Sn4GeTe5(11-20) surface [#166], 8.8 Å thick film | mBEEF | electron affinity: 4.16 eV
Zn3Se2Te(010) surface [#9], 6.1 Å thick film | HSE06 | electron affinity: 3.28 eV
Ga4AlAs5(010) surface [#8], 4.0 Å thick film | HSE06@PBE | electron affinity: 3.39 eV
ZrS2Br2, neutral S vacancy (site 2 of 2) in a sheet, 30-atom cell | GGA-PBEsol (remark: doubtful) | electron affinity: 4.56 eV
MgYCuP2(11-20) surface [#156], 16.0 Å thick film | HSE06 | electron affinity: 3.08 eV
Cu2SnCl6 [R3], sheet, 1 layer | r²SCAN+rVV10 | electron affinity: 4.76 eV
Cd3SSeTe [Imm2], (100) surface, 8.7 Å film | r²SCAN | electron affinity: 4.10 eV
Ga2Al2AsSb3(010) surface [#8], 10.7 Å thick film | GGA-PBEsol | electron affinity: 4.31 eV
RbLiCl2 [Cmcm], (100) surface, 4.1 Å film | HSE06 | electron affinity: 1.63 eV
In2TeS [#160], 2D sheet, N = 2 layers | r²SCAN+D3(BJ) (remark: doubtful) | electron affinity: 5.02 eV
ZnTe (zinc telluride), (110)-oriented surface, 17.1 Å thick film | LDA | electron affinity: 3.50 eV; vs observed: ZnTe (zincblende, F-43m): electron affinity 3.53 eV
Sn2Ge3C(100) surface [#44], 3.9 Å thick film | HISS | electron affinity: 3.95 eV
ZnSnO3 [Pnc2], (010) surface, 3.9 Å film | HISS | electron affinity: 4.57 eV
Sc4N2Se3(010) surface [#12], 3.7 Å thick film | LDA | electron affinity: 3.78 eV
MgCN2 (magnesium carbodiimide), (11-20)-oriented film, ≈8 Å thick, Mg → Cd substitution at the outermost Mg sites | EV93 | electron affinity: 2.07 eV
LuVO4 (lutetium vanadate) [#13], (001)-oriented surface, 10.1 Å thick film | GGA-PBEsol | electron affinity: 5.00 eV